At the r2SCAN+rVV10 level, the reaction Zn-O + NH3 → Zn-NH2 + H-O of one molecule with one Zn-O bond in a-Zn2SiO4 (at a 1.98 Å Zn–O bond taken as representative, attacked Zn coordinated to 4 O, leaving O to 1 Si and 2 Zn at angles of 100° and 121° to the bond, FS) (remark: a learned potential made the glass; other bonds change too; the attacked bond doesn't fully break) shows a Zn(attacked)–O(leaving) distance of 2.07 Å, a separation between the Zn under attack and the incoming molecule's N of 2.07 Å, a distance between the N of the molecule and the transferred H of 3.96 Å and an internuclear distance r from the migrating H to the leaving-group O of 1.00 Å.
At the harmonic transition-state theory on rev-vdW-DF2 level, the reaction Co(acac)2* → Co(acac)* + acac* on Si-terminated CoSi2(111) precovered with 2.7 N(CH3)2 per nm² (1.49 nm² cell, acac: acetylacetonate) (remark: this method missed its lab check on clean surfaces' barriers; may be too fast, as any rise to the separated fragments isn't counted) shows a log10 k_fwd (s⁻¹) at 200 °C of 12.4, a log10 k_fwd (s⁻¹) at 300 °C of 12.8, a log10 k_fwd (s⁻¹) at 400 °C of 13.0 and a log10(reaction probability per collision from the gas) at 300 °C, site blocking by the layer ignored of 0.0.
According to r²SCAN, an O atom (bonded to 1 In, 1 Ga and 1 Zn at 1.81 to 2.48 Å) in amorphous multicomponent oxide with In, Ga and Zn cations in a mole ratio of 1:2:1 (pristine structure from quench run 6) (remark: such values missed their lab check; a learned potential made the glass) has an electric quadrupole coupling constant C_Q of the O-17 nucleus of -4.47 MHz and an EFG asymmetry parameter η of 0.78.
According to PBE0-D3(BJ)/SMD//B3LYP-D4, the breaking of the Si-N bond by HF2⁻(aq) in SiN_x modeled as the cluster SiF3-NHSiH3 (1 additional explicit water molecule(s), etchant 1 mol/L, associative pathway) (remark: this method missed its lab check; with so few waters the separated reactants lie too high, so the etchant seems too reactive) has a Gibbs energy change ΔG for forming the prereaction complex from the separated reactants at 25 °C of 19.5 kJ mol⁻¹, a ΔG of the first intermediate (adduct) vs. separated reactants at 25 °C of -19.7 kJ mol⁻¹, a Gibbs free energy change from the free reactants to the second transition state (formation of the Si–O bond and 2 hydrogen transfers) at 25 °C of 12.0 kJ mol⁻¹, a ΔG of the second intermediate vs. separated reactants (adduct, 25 °C) of -42.5 kJ mol⁻¹, a Gibbs energy ΔG of the Si–N bond-breaking transition state TS3 at 25 °C referenced to infinitely separated reactants of -18.8 kJ mol⁻¹ and a ΔG of the product complex vs. separated reactants (25 °C) of -50.1 kJ mol⁻¹.
At the rev-vdW-DF2 level, dissociation of adsorbed SiHCl3 into SiHCl2* and Cl* on the Ru/Si-terminated (110) surface of CsCl-type RuSi at an extra Si precoverage of 14.4 nm⁻² (surface cell area 0.97 nm²) (remark: not checked against measurements; the surface itself rearranges) shows an energy change of the surface reaction, each species adsorbed on its own of -0.54 eV.
At the LAK ΔSCF on r2SCAN geometries level, a Ta atom (bonded to 1 N at 1.88 Å and 4 O at 1.90 to 2.04 Å; bonded to the added N; 3.8 Å into the amorphous Ta2O5 from the electrode's outer plane) at N on O's site (2.0 Å into the amorphous Ta2O5 from the electrode's outer plane) in a stack of metal-insulator-metal stack (amorphous Ta2O5, TiN(001) electrodes, O excess of 5.2 atoms/nm²) (remark: atoms' shifts narrowly missed their lab check; one small model of the interface; the shift's zero is unsure by a few tenths of an eV) shows a Ta 4f XPS chemical shift from the mean binding energy 3–5.5 Å from the metal electrode in defect-free amorphous Ta2O5 of -0.77 eV.
According to r2SCAN+rVV10, Br-terminated Si(100)-(2×1), one Br per dimer atom, after substituting F for 0.8 Br per nm² (1.18 nm² surface cell) (remark: from a provisional projection) has a mean ICOHP of the intact Si–Si back bonds before modification, for surface Si bonded to 1 F of the added atoms of -5.28 eV and a final-state average ICOHP of the unbroken back bonds to Si of surface Si atoms having 1 added F neighbors of -5.45 eV.
According to DD-RSH-CAM, Re on Ge's site in Ge4Se3S (P-1) (an ordered alloy, on the 2i site with 1 S + 2 Se neighbours at a mean 2.53 Å) has a PL band width W(300 K) for electron capture by the 0 state of 0.25 eV.
At the r²SCAN level, an O atom (bonded to 2 In and 2 Ga; 2.44 Å from the defect) at an O vacancy (charge 0; the missing O was bonded to 1 In and 2 Ga; nearest metals Ga at 1.5 Å, In at 1.5 Å, Ga at 2.5 Å, Ga at 3.3 Å and In at 3.4 Å) in amorphous oxide of In and Ga in the atomic ratio 1:2 (remark: such values missed their lab check; a learned potential made the glass) shows an electric quadrupole coupling constant C_Q of the O-17 nucleus of 2.86 MHz and an EFG asymmetry parameter η of 0.71.
According to RPBE//rev-vdW-DF2, the reaction SiH2I2* → SiHI2* + H* on Si-terminated tetragonal MoSi2(112) precovered with 3.6 (Cp) per nm² (surface cell area 1.65 nm²) (remark: the layer rearranges into a higher form than its reference, and a lower one may exist; the search may have missed a lower arrangement of the layer; the barrier may be too low, as DFT didn't follow the whole path; the reactant is unbound in this method, so this means little) has a barrier height from the adsorbed reactant to the transition state of 2.06 eV.
At the r²SCAN level, an O atom (bonded to 2 In and 1 Zn; to 2 In and 2 Zn without the defect; 1.97 Å from the defect) at an O vacancy (charge +2; the missing O was bonded to 3 In and 1 Zn; nearest metals Zn at 2.1 Å, In at 2.4 Å, In at 2.5 Å, In at 2.6 Å and In at 3.1 Å) in amorphous oxide of In and Zn in the atomic ratio 5:1 (remark: such values missed their lab check; a learned potential made the glass) shows an electric quadrupole coupling constant C_Q of the O-17 nucleus of 4.10 MHz and an EFG asymmetry parameter η of 0.09.
According to PBE0-D3(BJ)/SMD//B3LYP-D4, the aqueous oxidation of the Si-H bond of Si-H on the dimer of a nine-atom cage cut from Si(100) and capped with H (a cluster model of silicon) by H2SO5 (3 further explicit waters, etchant at 1 mol/L, its parts already together, one-step oxidation) (remark: this method missed its lab check) has a Gibbs energy change ΔG for forming the prereaction complex from the separated reactants at 25 °C of 25.3 kJ mol⁻¹, a transition-state Gibbs free energy relative to separated reactants, Si-O and H-O formation, Si-H and O-O cleavage and H transfer at 25 °C of 100.7 kJ mol⁻¹ and a ΔG of the product complex vs. separated reactants (25 °C) of -391.6 kJ mol⁻¹.
At the optB88-vdW//rev-vdW-DF2 level, the reaction Hf(MeCp)2* → Hf(cyclo[C(CH2)CHCHCHCH])(MeCp)* + H* on Si-terminated HfSi(210) (axes b < c < a) (remark: this method puts whole depositions too far uphill; an adsorbate's ring lies on the surface, and has nearly left its metal) shows an energy change of the surface reaction, each species adsorbed on its own of -0.22 eV.
At the PBEsol on r2SCAN geometries level, La diffusing by the vacancy mechanism in Ti3SiC2 (titanium silicon carbide) (P6_3/mmc) (on the Si sublattice, in a pair with one Si vacancy) (remark: not checked against measurements; activation energies built on it missed their lab check) shows a migration barrier within the (001) plane of 0.69 eV and an E_saddle,max (solute hops) − E_min (solute–vacancy pair) of 0.37 eV.
At the r²SCAN level, Cr in an interstitial position in ZrSi2 (zirconium disilicide) (Cmcm) shows a Cr Bader charge of -0.13 e, a magnetic moment on the Cr atom of 0 μB, a relaxation volume of 13.8 Å^3, a closest Cr-Si contact of 2.24 Å and a closest Cr-Zr contact of 2.87 Å.
According to PBEsol with spin-orbit coupling, an NbOI2-type monolayer of TaOFCl (F above, Cl below) (geometry optimization started from a polar phase) (remark: not checked against measurements; it has no polar well) has a valence band maximum relative to the vacuum above (at 0.92 of the way from X to S) of -5.999 eV and a conduction band edge E_c at 0.92 of the Γ–Y distance from the zone center, relative to the vacuum level on the upper side of -5.575 eV.
According to r2SCAN + defect scattering theory, P on Si's site near Si on Nb's site in NbSi2 (niobium disilicide) (P6_222) (remark: not checked against measurements; less reliable, as a host atom has left its site; another form has nearly the same energy) has a Δρ_0,avg/c in the dilute limit of 65.3 μΩ cm per at.%, a Δρ_0,a/c in the dilute limit of 81.9 μΩ cm per at.% and a c-axis residual resistivity per atomic percent in the dilute limit of 32.1 μΩ cm per at.%.
At the PBEsol ΔSCF on HSE06 geometries level, a Zn atom (bonded to 2 O at 1.93 to 1.96 Å, 1 Zn at 2.57 Å and 1 Al at 2.64 Å; 1.7 Å from the defect's centre; 0.7 Å into the amorphous In3GaZn2O8 from the interface) at an O vacancy (charge 0; 0.4 Å into the amorphous Al2O3 from the interface) in a stack of all-amorphous Al2O3-on-In3GaZn2O8 stack (remark: atoms' shifts narrowly missed their lab check; one small model of the interface) shows a core-level shift (CLS) of Zn 2p from its mean binding energy inside the pristine (defect-free) amorphous In3GaZn2O8 of 0.80 eV, a Zn 2p initial-state shift with respect to the average binding energy in the interior of the amorphous In3GaZn2O8 without the defect of 1.22 eV and a final-state relaxation component of the zinc 2p photoemission shift from the average line inside the amorphous In3GaZn2O8 before the defect is introduced of -0.42 eV.
At the r2SCAN+rVV10 level, the etch step (*Ge)(*Si)Si(OH)2 + H2O(g) + H2O(g) → (*Ge)Si(OH)3 + *SiH + H2O(g) (H2O breaking the Si-Si back bond, with a second H2O as the proton's relay; once the site has reacted with 1 H2O) on (2×1)-reconstructed Si0.5Ge0.5(100) surface with each dimer atom terminated by one hydrogen atom (at the Si whose 2.36 Å bond ruptures, initially bound to O at 1.64 and 1.65 Å, Si at 2.36 Å and Ge at 2.41 Å, lateral cell area 1.22 nm²) (remark: this method missed its lab check on barriers; a lower path may exist; one random arrangement of the alloy; other bonds change too; the relay never takes the proton) shows an activation energy from the adsorbed state of 1.48 eV, an energy of the transition state with respect to the infinitely separated reactants of 0.42 eV, a ΔE‡_rev (adsorbed products → TS) of 2.73 eV and an effective barrier (largest energy rise from an earlier to a later state along the pathway, including desorption) of 1.48 eV.
At the PBEsol on r2SCAN geometries level, Fe diffusing by the vacancy mechanism in TiC (titanium carbide) (Fm-3m) (substitutional on the C site, paired with a C vacancy, chemical potentials limited by the elemental phases or spontaneous vacancy formation, competing compounds neglected) (remark: the same calculation in r2SCAN missed its lab check; a lower path may be missing; diffusion in real samples may be far faster) shows an E_a for diffusion, equilibrium c_v, Ti-rich of 1.82 eV and an E_a for diffusion, equilibrium c_v, C-rich of 2.49 eV.
According to r2SCAN+rVV10, the band of the Si-O stretch of O bonded to B and Si (mixed with the B-O stretch of O bonded to B and Si; the lower in wavenumber of 2 such; one mode per cell) at the reacting site after the step B-O-H* + Hf(NMe2)4 → B-O-Hf(NMe2)3* + HNMe2 (earlier: BCl3 binds at O-H and loses Cl as HCl, then H2O replaces the grafted group's Cl with OH, releasing HCl (twice)) on (101) surface of α-cristobalite SiO2 with 4.9 Q³ silanols/nm² (cell area 1.6 nm²) (remark: the product may have lower forms) has a bond length averaged over the stretching bonds of 1.616 Å, a Cartesian force constant of the bonded pair projected onto the bond axis of 26.3 eV/Å² and a band composition (share of the assigned motion) of 36 %.
At the optB88-vdW//rev-vdW-DF2 level, the reaction Ir(EtCp)(cod)* + O* → Ir(EtCp)* + cyclo[CH(O)CH2CH2CHCHCH2CH2CH]* on Ir(100) (cod: 1,5-cyclooctadiene) (remark: the same calculation in rev-vdW-DF2 missed its lab check; the path may rise further; only an estimate, as no saddle converged) shows a reaction barrier referenced to the separately adsorbed reactants of 0.64 eV.
According to r²SCAN, substitutional Li on the Zn site adjacent to substitutional Li on the Zn site in zinc-blende ZnSe (charge state 0, Cs symmetry) has a mean distance from Li to 2 Se neighbours for the defect's Li with the shorter distance to its nearest Se, 64-site cell, one k-point of 2.374 Å, an average Li–Se bond length over 3 neighbors, defect's Li with the longer nearest-Se distance, 64-site supercell, single k-point of 2.435 Å and a net μ_spin of 0 μB.
At the B3LYP-D4/C-PCM with 12 explicit outer waters level, [Pb(CH2N5)(OH)(H2O)3](aq) (roughly square pyramidal, singlet, ligand bound by 1 ring N; ligand, in any protonation state: 5-aminotetrazolate) shows an average Pb–N(ring) bond length of 2.600 Å, a ⟨r(Pb–O_OH)⟩ of 2.259 Å, a mean lead–oxygen distance for inner-sphere water ligands of 2.730 Å, a number of H-bonds donated by the solute to the outer waters of 6 and a number of H-bonds accepted by the solute from the outer waters of 8.